When trigonal Zn₂Ag₂Ca₃Sb₄ in P-3m1 is calculated with r2SCAN+rVV10, the 4d orbital population per Ag atom (occupied states) is 9.9, the band center ε_4d − E_F of occupied Ag states is -5.57 eV, the 3d orbital population per Zn atom (occupied states) is 10, the band center ε_3d − E_F of occupied Zn states is -8.01 eV, the 5s orbital population per Sb atom (occupied states) is 1.8 and the band center ε_5s − E_F of occupied Sb states is -9.94 eV.

We ran r2SCAN+rVV10 on orthorhombic PdSrBa₂ in Immm and found that its V_zz(Ba) is 3.26 ×10²¹ V/m², its η of the EFG at Ba is 0.86, its magnitude of C_Q(Ba) is 18.6 MHz, its position of the highest-frequency peak in the barium NQR spectrum is 10.4 MHz, its V_zz(Sr) is -6.87 ×10²¹ V/m² and its η of the EFG at Sr is 0.08.

When Co2ZnGa in P4/mmm is calculated with r²SCAN, the 4p orbital population per Ga atom (occupied states) is 2.6 and the band center ε_4p − E_F of occupied Ga states is -4.27 eV.

We ran r²SCAN on orthorhombic IrRh₂V in Cmcm and found that its Bader volume averaged over V sites is 8.8 Å³, its Bader volume averaged over Rh sites is 14.4 Å³ and its Bader volume averaged over Ir sites is 16.6 Å³.

When tetragonal Ag₂LaCa in P4/mmm is calculated with r²SCAN, the plasma frequency ω_p is 4.48 eV, the rms band velocity at the Fermi level is 5.63 ×10⁵ m/s, the ρ·λ is 14.3 ×10⁻¹⁶ Ω m², the lowest plasma frequency ω_p is 3.94 eV, the maximum plasma frequency is 4.72 eV and the ρλ product along the best axis is 13.1 ×10⁻¹⁶ Ω m².

We ran HSE06 on rhombohedral RuMn₂Ra₃O₉ in R3m and found that its computed E_g^dir is 1.85 eV.

We ran r²SCAN on AlZr₂C MAX phase and found that its DOS at the Fermi level is 0.29 per eV per atom.

When tetragonal ordered In₀.₅Ga₀.₅S in I4/mcm is calculated with r2SCAN shifted to the HSE06 gap, the computed offset of the absorption onset above the band gap is 1.05 eV, the direct absorption onset at α = 10 μm⁻¹ is 1.60 eV, the direct contribution to the absorption coefficient at 589 nm is 16 per μm and the ideal PCE at 0.5 μm absorber thickness (direct transitions only) is 5.2 %.

When Ca3Ce2NpN6 in C2/m is calculated with r²SCAN, the effective DOS N_v (T = 300 K) is 5.2e+20 per cm³, the energy offset ΔE to the next same-spin valence band is 0.01 eV and the magnitude of the VBM offset between spin channels is 1.14 eV.

We ran r²SCAN on monoclinic HgAg₂GeSeS₃ in Cm and found that its elastic tensor component C44 is 21.8 GPa, its elastic tensor component C55 is 18.0 GPa, its elastic tensor component C66 is 9.0 GPa, its elastic tensor component C15 is 0.6 GPa, its elastic tensor component C25 is 2.2 GPa and its elastic tensor component C35 is 1.5 GPa.

When Sr3LaPd8 in R3m is calculated with r²SCAN, the intensity reflection coefficient at 450 nm is 45 %, the intensity reflection coefficient at 550 nm is 55 %, the intensity reflection coefficient at 633 nm is 60 % and the intensity reflection coefficient at 650 nm is 59 %.

When trigonal Mn₂ZrC₂ in P-3m1 is calculated with r²SCAN, the real permittivity ε′ at 633 nm is -0.60 and the optical dielectric constant (imaginary part, 633 nm) is 17.